gaseous H2O2 (name: hydrogen peroxide) was studied in binary-encounter-Bethe (BEB) theory on G0W0 levels//ωB97X-D3(BJ) (remark: this method missed its lab check), where its peak total electron-impact ionization cross section equals 4.16 Å².

Within r2SCAN ΔSCF on HSE06 geometries, an Al atom (bonded to 5 O at 1.79 to 1.90 Å; 2.3 Å from the defect's centre; 0.8 Å into the amorphous Al2O3 from the interface) at an O vacancy (charge -1; spin moment 1 μB; at the interface) in a stack of orthorhombic-phase (100) Hf$_{0.5}$Zr$_{0.5}$O$_2$ on top of a-Al$_2$O$_3$ (remark: atoms' shifts narrowly missed their lab check; one small model of the interface; the alloy is an ordered stand-in; the mean of any spin-split line; the frozen core made Al's shifts 12% off in test molecules) is found to have a core-level Al 2p binding-energy shift (relative to the mean line inside the amorphous Al2O3 without the defect) of -0.86 eV.

A surface Ga atom (bonded to 4 O, and to F of the adsorbate; 1.9 Å below the adsorbate-free surface's top heavy atom) beside reacted HF (split into F (on Ga) and H2O (with OH from the slab, with no bond to the surface)) on hydroxyl-covered β-Ga$_2$O$_3$(010) slab with 5.8 terminal and 5.8 bridging OH per nm² of surface (coverage 0.73 × 10¹⁴ cm⁻²) was studied in PBEsol ΔSCF on r2SCAN+rVV10 geometries (remark: its lab check passed, but had no case like this; its calibration, in a metal, may not carry over; other products may be lower), where its core-level Ga 2p3/2 binding energy (from the vacuum level of the adsorbate-free surface, calibrated to one measured line) equals 1122.57 eV.

Within HSE06 on r2SCAN geometries, an O atom (of a hydroxyl; neighbours Zn at 2.07 Å (which has 4 O), In at 2.27 Å (6 O), In at 2.37 Å (6 O); H at 0.970 Å; 0.97 Å from the defect) at interstitial H (charge +1; as a hydroxyl; nearest metals Zn at 2.4 Å, In at 2.7 Å, In at 2.7 Å, In at 2.8 Å and Zn at 2.9 Å) in amorphous In-Ga-Zn-O (In:Ga:Zn = 2:1:2) (remark: such values missed their lab check; a learned potential made the glass) is found to have a quadrupole coupling C_Q of ¹⁷O of -5.89 MHz and a field-gradient asymmetry η of 0.42.